NH2/NH-terminated amorphous Si3N4 (4.3 NH2/nm², 4.3 NH/nm²), phenol adsorbed, lateral cell area 1.16 nm², under 10 Pa of gas
functional: transition-state theory on rev-vdW-DF2//r²SCAN+rVV10
remark: not checked against measurements; one patch of a glass that a learned potential made; the slab has a lower form
log₁₀ of the equilibrium fractional surface coverage of the undissociated molecule at 250 °C, reactions excluded: -4.5

clean W(110) surface, MoCl5 adsorbed on a full inhibitor layer of trimethoxy(phenyl)silane (bound by SiPh(OMe)3 → SiC9H13O3* + ½ H2; 1.3 per nm²), lateral cell area 1.48 nm², under 10 Pa of gas
functional: transition-state theory on optB88-vdW//r²SCAN+rVV10
remark: not checked against measurements; with estimated vibrations
log₁₀ of the equilibrium fractional surface coverage of the undissociated molecule at 400 °C, reactions excluded: 0.0